Computed values

A vacant Te site in AlGaTe₃ in Cc (4a (0.4, 0.08, 0.65)) was studied in r²SCAN+rVV10 with HSE06 band edges (remark: further charges may be stable), where its unpaired electrons (charge 0) equals 0.00 and its unpaired electrons (charge -1) equals 1.

Within r²SCAN with HSE06 band edges, a vacant Hg site in CdHgMg₂S₄ in I4̄2m (remark: further charges may be stable) is found to have a unpaired electrons (charge +4) of 0.00, a unpaired electrons (charge +2) of 0.00, a unpaired electrons (charge -1) of 1 and a unpaired electrons (charge -2) of 0.00.

Within r²SCAN with HSE06 band edges, F on O's site in Ag2SO3 in P21/c (site 4e at 0.35 0.22 0.78) is found to have a unpaired electrons (charge +1) of 0.00, a unpaired electrons (charge 0) of 1 and a unpaired electrons (charge -1) of 0.00.

A vacant Cd site in Ga₄CdAs₄S in R3m was studied in r²SCAN with HSE06 band edges (remark: further charges may be stable), where its unpaired electrons (charge -1) equals 1 and its unpaired electrons (charge -2) equals 0.00.

A vacant Ge site in phenacite-type germanium nitride was studied in r²SCAN with HSE06 band edges, where its unpaired electrons (charge 0) equals 0.00, its unpaired electrons (charge -1) equals 1, its unpaired electrons (charge -2) equals 0.00, its unpaired electrons (charge -3) equals 1 and its unpaired electrons (charge -4) equals 0.00.

A N-for-S substitution in hexagonal gallium(III) sulfide (6a (0.0, 0.35, 0.87)) was studied in r²SCAN with HSE06 band edges (remark: further charges may be stable), where its unpaired electrons (charge 0) equals 1 and its unpaired electrons (charge -1) equals 0.00.

Within r²SCAN with HSE06 band edges, a La-for-Sr substitution in SrK₂P₄O₁₂ in I4̄ (remark: further charges may be stable) is found to have a unpaired electrons (charge +1) of 0.00 and a unpaired electrons (charge 0) of 1.

Within r²SCAN with HSE06 band edges, a F-for-S substitution in Hf₂N₂S in Immm is found to have a unpaired electrons (charge +1) of 0.00, a unpaired electrons (charge 0) of 1 and a unpaired electrons (charge -1) of 0.00.

An Al self-interstitial in β-Al₂Ca₃N₄ was studied in r²SCAN with HSE06 band edges, where its unpaired electrons (charge +3) equals 0.00, its unpaired electrons (charge +1) equals 0.00, its unpaired electrons (charge 0) equals 1 and its unpaired electrons (charge -1) equals 0.00.

A N-for-O substitution in AuAsO₄ in C2/c (8f (0.02, 0.23, 0.07)) was studied in r²SCAN with HSE06 band edges, where its unpaired electrons (charge +1) equals 0.00, its unpaired electrons (charge 0) equals 1 and its unpaired electrons (charge -1) equals 0.00.

A Se-for-Cl substitution in C₂₁H₁₄BrClN₂ in P1̄ was studied in r²SCAN+rVV10 with HSE06 band edges, where its unpaired electrons (charge +1) equals 0.00, its unpaired electrons (charge 0) equals 1 and its unpaired electrons (charge -1) equals 0.00.

An Al-for-Mg substitution in CdMgTeSe in R3m was studied in r²SCAN+rVV10 with HSE06 band edges (remark: further charges may be stable), where its unpaired electrons (charge +1) equals 0.00 and its unpaired electrons (charge 0) equals 1.

Interstitial N in Mg3BiN in Pm-3m was studied in r²SCAN with HSE06 band edges, where its unpaired electrons (charge 0) equals 1 and its unpaired electrons (charge -1) equals 0.00.

A Eu-for-Ca substitution in Ag₂CaSiSe₄ in I222 was studied in r²SCAN+rVV10 with HSE06 band edges, where its unpaired electrons (charge 0) equals 7.

Within r²SCAN+rVV10 with HSE06 band edges, a vacant Te site in Mg₄Te₃S in Pmn2₁ (2a (0, 0.16, 0.61)) (remark: further charges may be stable) is found to have a unpaired electrons (charge +2) of 0.00, a unpaired electrons (charge 0) of 0.00 and a unpaired electrons (charge -1) of 1.

Mg vacancy in Ca4MgSi2N6 in Fddd was studied in r²SCAN with HSE06 band edges, where its unpaired electrons (charge -1) equals 1 and its unpaired electrons (charge -2) equals 0.00.

A P-for-Si substitution in CdCuAgSiTe₄ in I4̄ was studied in r²SCAN+rVV10 with HSE06 band edges, where its unpaired electrons (charge +1) equals 0.00, its unpaired electrons (charge 0) equals 1 and its unpaired electrons (charge -1) equals 0.00.

Within r²SCAN with HSE06 band edges, a F-for-O substitution in V₂SnSrO₈ in C2/c (8f (0.04, 0.28, 0.09)) is found to have a unpaired electrons (charge +1) of 0.00 and a unpaired electrons (charge 0) of 1.

Within r²SCAN with HSE06 band edges, a N-for-S substitution in SnCdCu₂Se₂S₂ in C2 is found to have a unpaired electrons (charge 0) of 1 and a unpaired electrons (charge -1) of 0.00.

Within r²SCAN with HSE06 band edges, an O antisite on the Cl site in VCa₂O₄Cl in Pbcm is found to have a unpaired electrons (charge +2) of 1, a unpaired electrons (charge +1) of 0.00, a unpaired electrons (charge 0) of 1 and a unpaired electrons (charge -1) of 0.00.

Within r²SCAN with HSE06 band edges, Be vacancy in BeCN2 in I-42d is found to have a unpaired electrons (charge -1) of 1 and a unpaired electrons (charge -2) of 0.00.

Mg on Ge's site in MgGeN2 in Cm (site 2a at 0.75 0 0.27) was studied in r²SCAN with HSE06 band edges (remark: further charges may be stable), where its unpaired electrons (charge -1) equals 1 and its unpaired electrons (charge -2) equals 0.00.

Zn vacancy in CuZn2GaS4 in I-42m was studied in r²SCAN with HSE06 band edges (remark: further charges may be stable), where its unpaired electrons (charge -1) equals 1 and its unpaired electrons (charge -2) equals 0.00.

A Li-for-Ca substitution in Ca₅Si₂N₆ in C2/m (4h site at (0, 0.24, 0.5)) was studied in r²SCAN with HSE06 band edges (remark: further charges may be stable), where its unpaired electrons (charge 0) equals 1 and its unpaired electrons (charge -1) equals 0.00.